[ωB97M-V//ωB97X-D3(BJ)] gas-phase ion-pair formation e⁻ + MoCp2(NH2) → MoCp(NH2)⁺ + Cp⁻ + e⁻ (remark: not checked against measurements): thermochemical threshold at 0 K = 7.74 eV
[CCSD(T)//ωB97X-D3(BJ)] gas-phase dissociative electron attachment e⁻ + SiH2(PMe3) → SiH(PMe3) + H⁻ (remark: not checked against measurements): thermochemical threshold at 0 K = 2.50 eV
[ωB97M-V//ωB97X-D3(BJ)] the gas-phase dissociative ionization e⁻ + ScEtCl2 → ScCl2⁺ + C2H5 + 2 e⁻ (remark: not checked against measurements): thermochemical threshold at 0 K = 10.02 eV
[CCSD(T)//ωB97X-D3(BJ)] gas-phase dissociative ionization e⁻ + n-C4H10 → nBu + H⁺ + 2 e⁻, parent molecule: butane: thermochemical threshold at 0 K = 17.89 eV
[r²SCAN-D4//ωB97X-D3(BJ)] Br⁺ fragment ion production via e⁻ + RuBr4 → RuBr3 + Br⁺ + 2e⁻ in the gas phase (remark: not checked against measurements): thermochemical threshold at 0 K = 14.05 eV
[PBE0-D3(BJ)//ωB97X-D3(BJ)] gas-phase dissociative ionization e⁻ + GaMe(dmae) → GaMe + dmae⁺ (rearranged) + 2 e⁻, dmae: 2-dimethylaminoethoxo (remark: not checked against measurements): thermochemical threshold at 0 K = 7.75 eV
[ωB97M-V//ωB97X-D3(BJ)] gas-phase dissociative electron attachment e⁻ + Rh(C5Me5)(CO) → Rh(CO) + C5Me5⁻ (remark: not checked against measurements; a ground state's spin is unsure): thermochemical threshold at 0 K = 1.51 eV
[r²SCAN-D4//ωB97X-D3(BJ)] gas-phase dissociative electron attachment e⁻ + WCp(CO)2 → W(CO)2 + Cp⁻ (remark: not checked against measurements; a ground state's spin is unsure): thermochemical threshold at 0 K = 2.94 eV
[ωB97M-V//ωB97X-D3(BJ)] electron-impact fragmentation of InFI gas into the cation InI⁺ and the atomic anion F⁻ (remark: not checked against measurements): thermochemical threshold at 0 K = 8.31 eV
[r²SCAN-D4//ωB97X-D3(BJ)] gas-phase Ir(OAc)⁺ production via e⁻ + Ir(OAc)2 → Ir(OAc)⁺ + OAc + 2e⁻ (remark: not checked against measurements): thermochemical threshold at 0 K = 12.56 eV
[B2GP-PLYP-D3(BJ)//ωB97X-D3(BJ)] the gas-phase dissociative ionization e⁻ + MgCl(OMe) → Mg(OMe) + Cl⁺ + 2 e⁻ (remark: not checked against measurements): thermochemical threshold at 0 K = 17.61 eV
[r²SCAN-D4//ωB97X-D3(BJ)] gas-phase dissociative ionization e⁻ + Nb(NtBu)(NEt2)2 → Nb(NEt2)2 + NtBu⁺ (rearranged) + 2 e⁻ (remark: not checked against measurements): thermochemical threshold at 0 K = 11.09 eV